First-principles data

Formula; Space group; Case; Theory; Remark; Result
gaseous Mo(PMe3); -; name: (trimethylphosphine)molybdenum; B2GP-PLYP-D3(BJ)//ωB97X-D3(BJ); a ground state's spin is unsure; Eel(quintet) − Eel(septet) 0.19 eV
gas-phase DEA reaction RhF(CO)3 + e⁻ → Rh(CO)3 + F⁻; -; -; ωB97M-V//ωB97X-D3(BJ); not checked against measurements; thermochemical threshold at 0 K 0.99 eV
reaction 2 Ni(acac)2(g) + 8 Al(CH3)2Cl(g) → Ni2Al3(s) + 4 Al(acac)Cl2(g) + Al(CH3)3(g) + 13 CH3(g); -; acac: acetylacetonate; optB88-vdW//rev-vdW-DF2; this method missed its lab check, putting depositions too far uphill; "reaction energy (electronic) 11.64 eV; Gibbs free energy of reaction at 200 °C and 1 bar partial pressure of each gas 6.09 eV; Gibbs free energy of reaction at 300 °C and 1 bar partial pressure of each gas 5.16 eV; Gibbs free energy of reaction at 400 °C and 1 bar partial pressure of each gas 4.23 eV"
CCHCC* → CCHC* + C* on Ir(211); -; -; harmonic transition-state theory on r2SCAN+rVV10//rev-vdW-DF2; the same calculation in rev-vdW-DF2 missed its lab check on barriers; "log₁₀ of the forward rate constant kf (s⁻¹) at 200 °C -3.0; log₁₀ of the forward rate constant kf (s⁻¹) at 300 °C -0.2; log₁₀ of the forward rate constant kf (s⁻¹) at 400 °C 1.8; log10(k_rev/s⁻¹) at 300 °C, per site at unit coverages -4.8"
the reaction Mo(CH3NCH2)(N(CH3)2)* → Mo(N(CH3)2)* + CH3NCH2* on Mo/N-terminated β-Mo2N(001); -; -; optB88-vdW//rev-vdW-DF2; this method puts whole depositions too far uphill; reaction energy for separately adsorbed reactants and products 0.63 eV
a-InGaZnO (In:Ga:Zn = 3:1:2); -; "In atom (bonded to 5 O; to 6 O without the defect; 2.10 Å from the defect) at an O vacancy holding one H (charge -1; as H on metal; the missing O was bonded to 3 In and 1 Zn; nearest metals In at 1.7 Å, In at 2.1 Å, In at 2.5 Å, In at 2.7 Å and Zn at 3.7 Å)"; r2SCAN; "not checked against measurements; a learned potential made the glass; it may ionize in a larger cell; metals trap two of the electrons, and in HSE06 such forms are almost never as stable as charge +1; without the cell's charged background, about 0.2 eV higher per unit of positive charge; with the core hole its sign may differ"; "initial-state indium 1s core-electron binding energy minus its mean value in the film without defects 0.31 eV; initial-state chemical shift of the In 1s XPS binding energy from the same atom's defect-free value 0.42 eV"
amorphous Al2O3 with 7.2×10¹⁴ OH/cm²; -; "Mo(CO)6 adsorbed on a full inhibitor layer of butyl(dimethylamino)dimethylsilane (bound by SiMe2(nBu)(NMe2) + H* → SiC6H15* + C2H7N; 2.7 per nm²), less one molecule per cell,, simulation cell cross-section 1.11 nm²"; HSE06-D3(BJ)//r2SCAN+rVV10; "not checked against measurements; one patch of a glass that a learned potential made; the reference layer relaxed to a lower form; the slab has a lower form"; energy of molecular adsorption, with negative values meaning bound -0.54 eV
Heusler CuAuZn2; Fm-3m; r2SCAN structure; HSE06; the lattice has imaginary phonons at 295 K in one or more functionals; average Fermi velocity 16.4 ×10⁵ m/s
low-density a-InGaZnO4 model with ρ = 5.24 g·cm⁻³; -; "In atom (with a share of the trapped electrons; neighbours O at 2.07, 2.22 and 2.26 Å; nearest metal In at 2.81 Å; 4.02 Å from the defect) at an O vacancy holding one H (charge -1; as H on metal; the missing O was bonded to 2 Ga and 1 Zn; nearest metals Ga at 1.8 Å, Zn at 2.0 Å, Ga at 2.8 Å, Zn at 3.1 Å and Zn at 3.6 Å)"; LAK on r2SCAN geometries; "such values missed their lab check, which had only other elements; a learned potential made the glass; it may ionize in a larger cell; metals trap two of the electrons, and in HSE06 such forms are almost never as stable as charge +1"; "QCC C_Q for In-115 -339 MHz; quadrupolar asymmetry 0.30"
monoclinic HfO2; -; Na incorporated on the Hf sublattice (Na_Hf), spin-polarized, total moment 1 μB at charge state 0 and 0 μB at charge state -1, not the lowest-energy structure but a metastable one at charge state 0; HSE06; "from an extrapolated curve; such values missed their lab check"; "E(q = 0, Req of q = -1) − E(q = 0, Req of q = 0) 1.25 eV; Huang–Rhys factor for lattice relaxation after the charge-state change -1 → 0, evaluated in charge state 0 37"
8-formula-unit perovskite SrTiO3 cell containing 1 La and 1 Li in place of Sr atoms; -; lowest arrangement found, stress-free, space group Amm2; r2SCAN+rVV10; not checked against measurements; "O-projected weight of the valence band edge 0.98; fraction of Ti character at the bottom of the conduction band 0.94"
aqueous cleavage of the Si-O bond of C6H18O3Si3 (SMILES C[Si]1(C)O[Si](C)(C)[O:2][Si:1](C)(C)O1, between its mapped atoms) by water; -; alternative associative route rather than the lowest found, in neat water with 3 additional explicit waters; LC-ωPBE-D3(BJ)/SMD//B3LYP-D4; this method missed its lab check; Δ‡G at 25 °C (greatest increase from the reactants or any preceding local minimum) 147.7 kJ mol⁻¹
dissociation of adsorbed TaI2 into TaI* and I* on Al-terminated Al3Ta(110); -; -; harmonic transition-state theory on r2SCAN+rVV10//rev-vdW-DF2; the same calculation in rev-vdW-DF2 missed its lab check on barriers; "log₁₀ of the forward rate constant kf (s⁻¹) at 200 °C 4.3; log₁₀ of the forward rate constant kf (s⁻¹) at 300 °C 5.6; log₁₀ of the forward rate constant kf (s⁻¹) at 400 °C 6.6; log10(k_rev/s⁻¹) at 300 °C, per site at unit coverages 10.7"
Ge(111), with one H on each top Ge atom, after replacing 7.2 H per nm² by I; -; removal of one surface atom as GeI2(g), 1.25 nm² cell; r2SCAN+rVV10; "not checked against measurements; an upper bound"; E_removal (easiest site found, any ligands from the surface) 3.60 eV
4H-SiC; P63mc; B on Si's site, 4H polytype, charge -1, C3v symmetry, local vibrational mode: the 2nd highest of 3, 2-fold degenerate, in a phonon gap; HSE06 at r2SCAN's lattice; its lab check passed, but had no case like this; wave number within the harmonic approximation 692 1/cm
H2S adsorbed on the hydroxylated (-111) surface of monoclinic ZrO2 carrying 2.3 terminal OH, 2.3 bridging OH and 2.3 H2O per nm²; -; associative (non-dissociative) adsorption at 0.75 nm⁻²; r2SCAN+rVV10; -; "shortest S-Zr bond length between adsorbate and surface 2.91 angstrom; shortest H···O hydrogen-bond distance (adsorbate S-H donor) 2.18 angstrom; largest adsorption-induced change in S-H bond length 0.008 angstrom"